{"compound": "PbSnI₆", "space_group": "R3", "method": "LDA", "me* [m₀]": 0.88}
{"compound": "NbVO₅", "space_group": "P2/m", "method": "r²SCAN", "me* [m₀]": 1.43}
{"compound": "NaLiH₄N₂", "space_group": "Fdd2", "method": "PBE", "me* [m₀]": 0.45}
{"compound": "AgCuAl₂O₄", "space_group": "P6̄m2", "method": "PBE+D4", "me* [m₀]": 0.65}
{"compound": "K₄BePAs", "space_group": "R3m", "method": "RPBE+D3", "me* [m₀]": 0.30}
{"compound": "SnSiO₄", "space_group": "C222₁", "method": "PBEsol", "me* [m₀]": 0.54}
{"compound": "In₂SeS", "space_group": "P3m1", "system": "ultrathin sheet, 1-layer-thick film", "method": "PBE+D3(BJ)", "me* [m₀]": 0.22}
{"compound": "In₃Al₃P₂As₄", "space_group": "C222", "method": "PBE", "me* [m₀]": 0.07}
{"compound": "Na₂Bi₂S₃Te", "space_group": "Cm", "method": "LDA", "me* [m₀]": 0.19}
{"compound": "Hf₂ZrSnO₈", "space_group": "I4̄2m", "method": "r²SCAN", "me* [m₀]": 0.95}
{"compound": "AuBr", "space_group": "P42/ncm", "system": "sheet, 3 layers", "method": "revTPSS", "me* [m₀]": 0.68}
{"compound": "Mg₂Bi₃SbO₁₂", "space_group": "Cmm2", "method": "r²SCAN", "me* [m₀]": 0.21}
{"compound": "La₂Sc₈AlInN₁₂", "space_group": "C2/m", "method": "PBEsol", "me* [m₀]": 0.36}
{"compound": "Na₂ZrSe₃", "space_group": "P1̄", "method": "PBEsol", "me* [m₀]": 0.86}
{"compound": "Al5P2As3", "space_group": "Imm2", "method": "PBE+D4", "remark": "doubtful", "me* [m₀]": 0.34}
{"compound": "HfNiSi", "space_group": "F-43m", "method": "RPBE", "me* [m₀]": 0.63}
{"compound": "monoclinic GaTe", "system": "ultrathin sheet, 1-layer-thick film", "method": "GLLB-SC", "me* [m₀]": 0.32}
{"compound": "Y₂AlInN₄", "space_group": "Pmm2", "method": "r²SCAN", "me* [m₀]": 0.47}
{"compound": "MgCdZn2O4", "space_group": "Cm", "method": "PBEsol", "me* [m₀]": 0.16}
{"compound": "GeSb2Se4", "space_group": "R3m", "method": "PBE", "remark": "doubtful: the gap is so narrow that the bands may be inverted", "me* [m₀]": 0.14}
{"compound": "HfZrTi₂O₈", "space_group": "P422", "method": "vdW-DF-cx", "me* [m₀]": 3.11}
{"compound": "Rb₃AgCr₂O₈", "space_group": "P3̄m1", "method": "PBE+U", "remark": "doubtful", "me* [m₀]": 5.63}
{"compound": "Ga₄Ta₃NbO₁₆", "space_group": "I4̄2m", "method": "PBEsol", "me* [m₀]": 0.56}
{"compound": "In5GaAs2P4", "space_group": "P1", "method": "PBEsol", "me* [m₀]": 0.04}
{"compound": "NaYS₂", "space_group": "R3̄m", "method": "r²SCAN", "remark": "doubtful", "me* [m₀]": 0.55}
{"compound": "Cs₂SnBr₅Cl", "space_group": "I4mm", "method": "LDA", "me* [m₀]": 0.27}
{"compound": "La₄HfZr₂O₁₂", "space_group": "R3̄", "method": "PBE", "me* [m₀]": 1.38}
{"compound": "LiMgF₃", "space_group": "Cmcm", "method": "PBEsol", "me* [m₀]": 0.61}
{"compound": "La₂CdSnO₆", "space_group": "P2₁/c", "method": "PBEsol", "me* [m₀]": 0.60}
{"compound": "Ga₂AlIn₃P₄As₂", "space_group": "Cm", "method": "r²SCAN", "me* [m₀]": 0.10}
{"compound": "Cs2Au2Br3Cl3", "space_group": "Fmm2", "method": "PBE", "me* [m₀]": 0.31}
{"compound": "Hf3ZrSe5S3", "system": "sheet", "method": "GLLB-SC", "me* [m₀]": 0.39}